Simulation summary

optB88-vdW predicts that a sheet of GeSnS4 has a mean in-plane Young's modulus of the sheet of 71.43 N/m.